Task: estimate the HSE06 on r2SCAN geometries result for a Ga atom (bonded to 4 O; 3.69 Å from the defect) at interstitial H (charge -1; as a hydroxyl; nearest metals Ga at 2.3 Å, Ga at 2.6 Å, In at 2.9 Å, Ga at 2.9 Å and Zn at 3.0 Å) in a-InGaZnO4 model prepared by cooling at 270 K/ps (remark: such values missed their lab check; a learned potential made the glass; metals trap two of the electrons, and in HSE06 such forms are almost never as stable as charge +1; includes a lasting rearrangement of the glass).
Answer: ⁷¹Ga C_Q 16.8 MHz